At the DFT-r2SCAN level, the Hf-Co-Rh-Zn compound HfCoRhZn (F-43m, cubic) shows a compression modulus of 166 GPa.
At the r²SCAN shifted to the HSE06 gap level, the strontium lead platinum oxide Sr4PbPt4O11 (P-1, triclinic) shows a refractive index n (λ → ∞) of 2.50, an optical permittivity ε_opt of 6.23, a refractive index at 589 nm of 2.77, a long-wavelength Δn of 0.048, a birefringence (λ = 589 nm) of 0.074 and a photon energy at which the direct absorption coefficient reaches 1 μm⁻¹ of 2.22 eV.
At the r²SCAN+rVV10 level, the In-Ga-Bi compound In6GaBi4 (P-6m2, hexagonal) shows a CIE L* of 89, a CIELAB a* of 2, a b* of -3 and a CIE 1976 a,b chroma of 4.
According to DFT-r2SCAN, the nickel gold nitride Ni3AuN (Pmmm, orthorhombic) has a ΔEf of 0.05 eV per atom.
At the r²SCAN+rVV10 level, Ag2NaSeCl8 (P2/m, monoclinic) shows an E(VB) − E(VB−1) in the spin channel of the valence-band maximum of 0.02 eV.
At the r²SCAN shifted to the HSE06 gap level, the barium platinum zirconium oxide Ba3Pt2ZrO9 (P63/mmc, hexagonal) shows a n(E ⊥ c) at 589 nm of 2.23 and an index of refraction along c at a wavelength of 589 nm of 2.33.
According to DFT-r2SCAN, the Pt-Cu-In compound Pt6CuIn (P4/mmm, tetragonal) has a compression modulus of 230 GPa.
At the r²SCAN+rVV10 level, C3H9Br2N (P21/c, monoclinic) shows a bulk-to-shear modulus ratio of 2.43, a speed of sound (longitudinal) of 3.00 km s⁻¹, a sound velocity vT (shear mode) of 1.55 km s⁻¹, a mean sound speed of 1.73 km s⁻¹, a Debye temp. of 232 K and a theoretical minimum κL of 0.69 W/(m·K).
According to DFT-r2SCAN, the Y-Hf-Fe compound YHf2Fe9 (R-3m, rhombohedral) has a local magnetic moment on Y of -0.34 μ_B and a local magnetic moment on Hf of -0.64 μ_B.
According to DFT-r2SCAN, the zinc chromium sulfide ZnCr5S8 (I-4m2, tetragonal) has an effective hole mass parallel to the ab plane of 1.6 m_e and an effective mass of holes in the c direction of 5.2 m_e.
At the DFT-r2SCAN level, the Co-Pt-Zn compound CoPt2Zn (Pmmm, orthorhombic) shows an optical reflectivity R at 450 nm of 57 %, an optical reflectivity R at 550 nm of 56 %, an optical reflectivity R at 633 nm of 56 % and an optical reflectivity R at 650 nm of 56 %.
At the r²SCAN+rVV10 level, the silver copper tin selenide AgCuSn2Se4 (Fmm2, orthorhombic) shows an Ag 4d partial density of states at the Fermi level per eV per Ag atom of 0.027, a Cu 3d partial density of states at the Fermi level per eV per Cu atom of 0.16, a Sn 5s partial density of states at the Fermi level per eV per Sn atom of 0.12, a Sn 5p partial density of states at the Fermi level per eV per Sn atom of 0.14 and a Se 4p partial density of states at the Fermi level per eV per Se atom of 0.17.
According to DFT-r2SCAN, the Pd-Cu-Ag-Au compound PdCu2AgAu (C2/m, monoclinic) has an optical reflectivity R at 450 nm of 54 %, an optical reflectivity R at 550 nm of 60 %, an optical reflectivity R at 633 nm of 64 % and an optical reflectivity R at 650 nm of 64 %.
At the r²SCAN+SOC level, C10H13BrO4S (P-1, triclinic) shows a SOC-induced valence-band spin splitting of 0.00 meV, a spin-splitting parameter α of the valence band of 0.00 eV Å, a spin splitting of the conduction band of 0.00 meV and a spin-splitting coefficient α for conduction electrons of 0.00 eV Å.
At the DFT-r2SCAN level, paracostibite (cobalt antimony sulfide) shows an effective mass of holes in the c direction of 0.36 m_e, a hole effective mass along [100] of 0.78 m_e and a hole effective mass along the b axis of 1.2 m_e.
At the r²SCAN+SOC level, the sodium lithium palladium selenide NaLiPdSe2 (Cmc21, orthorhombic) shows a SOC-induced valence-band spin splitting of 6 meV, a spin-splitting parameter α of the valence band of 0.10 eV Å and a spin splitting of the conduction band of 8 meV.
According to DFT-r2SCAN, ScNiSi2 (Immm) has a number of 3d electrons per scandium atom in filled states of 2.0, a DOS-weighted average of E − EF over occupied Sc 3d states of -2.52 eV, a number of 3d electrons per nickel atom in filled states of 8.9, a DOS-weighted average of E − EF over occupied Ni 3d states of -3.02 eV, a number of 3p electrons per silicon atom in filled states of 3.0 and a DOS-weighted average of E − EF over occupied Si 3p states of -4.00 eV.
According to r²SCAN+rVV10 shifted to the HSE06 gap, CsCaAsS4 (P21/m) has a refractive index n (λ → ∞) of 2.10, an optical permittivity ε_opt of 4.42, a refractive index at 589 nm of 2.18, a long-wavelength Δn of 0.064, a birefringence (λ = 589 nm) of 0.083 and a V-number of 17.
According to DFT-r2SCAN, BaBiO5N (Cm, monoclinic) has a ΔE(VB1–VB2) of 0.43 eV.
According to r²SCAN+rVV10, C6H7O3F (P1, triclinic) has an effective mass of electrons of 2.00 m_e.
At the r²SCAN+rVV10 level, C23H15NO (P-1) shows a hole eff. mass (21° from bc-plane normal) of 5.0 m_e, a hole effective mass at 17° from [1−1−1] of 16 m_e and a hole effective mass at 15° from [11−1] of 50 m_e.
At the DFT-r2SCAN level, the Mg-In-Ga compound Mg2InGa6 (Immm, orthorhombic) shows an imaginary dielectric function ε2 (interband only) at 3 eV of 17 and an imaginary dielectric function ε2 (interband only) at 5 eV of 3.4.
According to r²SCAN+rVV10, C9H8BrN3O (P-1) has a ΔEf of 0.00 eV per atom.
According to r²SCAN shifted to the HSE06 gap, Ca4CN4 (Pnma, orthorhombic) has a photon energy at which the direct absorption coefficient reaches 1 μm⁻¹ of 3.10 eV, a computed onset energy in excess of the band gap Eg of 0.31 eV, a photon energy at which the direct absorption coefficient reaches 10 μm⁻¹ of 3.65 eV, a coefficient of direct absorption for 589 nm light of 0.00 per μm and a maximum theoretical PV efficiency for a 0.5-micrometer-thick absorber (direct absorption only) of 3.5 %.